First-principles data

Crystal; Case; Method; Remark; Result
F-terminated amorphous HfO₂ (6.7 F nm⁻²); "reaction [C2H6N]* + MoO2Cl2 → Cl* + [C2H6N]MoO2Cl at a full inhibitor layer of (dimethylamino)trimethylsilane (bound by SiMe3(NMe2) + F* → C2H6N* + SiC3H9F; 2.5 per nm²), 1.19 nm² supercell"; HSE06-D3(BJ)//r2SCAN+rVV10; "not checked against measurements; one patch of a glass that a learned potential made; the slab has a lower form"; "energy of the adsorbed products relative to the separated reactants -0.41 eV; energy of the separated products relative to the separated reactants -0.64 eV"
clean Cu(111); "reaction AlEt3 → AlEt2* + Et* (AlEt3 = triethylaluminium) at a full inhibitor layer of aniline (bound by aniline → C6H6N* + ½ H2; 5.4 per nm²), 1.48 nm² supercell"; rev-vdW-DF2//r2SCAN+rVV10; "not checked against measurements; a structure isn't fully relaxed; a surface atom is drawn up, over an unknown barrier; an inhibitor lifts off the surface, over an unknown barrier; from a constrained structure, not a true saddle; includes a rearrangement of the surface; the inhibitors move aside, over an unknown barrier"; "transition-state level, with the zero of energy at the separated reactants 3.57 eV; reaction barrier from the adsorbed state 4.06 eV; change in transition-state energy due to the inhibitor (inhibited − uninhibited, most favorable site on each) 4.43 eV"
amorphous WO3 with 4.1 OH per nm² (a model of tungsten's native oxide), carrying the product of O-H* + RuCpEt(CO)2 → O-Ru(C5H5)(CO)2* + C2H6; reaction Ru(C5H5)(CO)2* + H2 → RuH(CO)2* + CpH, 1.46 nm² cell, gas at 10 Pa; transition-state theory on HSE06-D3(BJ)//r2SCAN+rVV10; "not checked against measurements; a lower path may exist; one patch of a glass that a learned potential made; the precursor's own reaction is doubtful"; decadic logarithm of the rate coefficient in s⁻¹ for reaction out of the adsorbed state at 250 °C -4.7
clean Ru(0001); "reaction [C9H21NO3Si]H* + Ru(EtCp)2 → [C9H21NO3Si]Ru(EtCp)* + EtCpH (Ru(EtCp)2 = bis(ethylcyclopentadienyl)ruthenium) at a full inhibitor layer of (3-aminopropyl)triethoxysilane (bound by APTES → SiC9H22NO3* + ½ H2; 1.3 per nm²), supercell area 1.57 nm², p_gas = 10 Pa"; transition-state theory on rev-vdW-DF2//r2SCAN+rVV10; "not checked against measurements; from a constrained structure, not a true saddle; with estimated vibrations"; decadic logarithm of the rate coefficient in s⁻¹ for reaction out of the adsorbed state at 250 °C -10.5
amorphous SiO2 with 4.1 OH per nm²; "tricarbonyl(trimethylenemethane)ruthenium adsorbed on a full inhibitor layer of benzoic acid (bound by PhCOOH + OH* → C7H5O2* + H2O; 3.4 per nm²), 1.45 nm² cell"; transition-state theory on HSE06-D3(BJ)//r2SCAN+rVV10; "not checked against measurements; one patch of a glass that a learned potential made; the slab has a lower form; with estimated vibrations"; log10 k_des (k_des in s⁻¹) for desorption of the intact molecule at 150 °C 12.2
amorphous MoO3 with 4.1 OH per nm² (a model of molybdenum's native oxide); reaction Mo(MeCp)(CO)2(NO) → Mo(MeCp)(CO)(NO)* + CO (Mo(MeCp)(CO)2(NO) = dicarbonyl(methylcyclopentadienyl)(nitrosyl)molybdenum), 1.46 nm² cell, gas at 10 Pa; transition-state theory on HSE06-D3(BJ)//r2SCAN+rVV10; "r2SCAN+rVV10 missed its lab check on sticking probabilities; an upper limit; from a constrained structure, not a true saddle; its electronic state is in doubt; one patch of a glass that a learned potential made; other bonds change too; with estimated vibrations"; "log₁₀ of the net reaction rate per surface site (s⁻¹) at 150 °C, side reactions ignored -0.2; log₁₀ of the net reaction rate per surface site (s⁻¹) at 250 °C, side reactions ignored -0.7; log₁₀ of the net reaction rate per surface site (s⁻¹) at 350 °C, side reactions ignored -1.0; log₁₀ of the net reaction rate per surface site (s⁻¹) at 450 °C, side reactions ignored -1.1"
TiN (100), bare; "reaction Ru(tmm)(CO)3 → Ru(tmm)(CO)2* + CO* (Ru(tmm)(CO)3 = tricarbonyl(trimethylenemethane)ruthenium) at a full inhibitor layer of octylphosphonic acid (bound by OctPO3H2 → PC8H18O3* + ½ H2; 5.0 per nm²), 1.78 nm² supercell"; optB88-vdW//r2SCAN+rVV10; "not checked against measurements; from a constrained structure, not a true saddle"; "transition-state level, with the zero of energy at the separated reactants 4.94 eV; reaction barrier from the adsorbed state 5.48 eV; change in transition-state energy due to the inhibitor (inhibited − uninhibited, most favorable site on each) 5.52 eV"
wurtzite-phase ZnO(0001) hydroxylated to a coverage of 5.6 bridge-bonded OH per nm²; reaction HfCp(NMe2)3 → Hf(C5H5)(NMe2)2* + NMe2* (HfCp(NMe2)3 = (cyclopentadienyl)tris(dimethylamido)hafnium), 1.08 nm² supercell; HSE06-D3(BJ)//r2SCAN+rVV10; "not checked against measurements; the polar slab has an unscreened field"; ΔEr for forming the adsorbed products from the non-interacting reactants, with the surface annealed -2.49 eV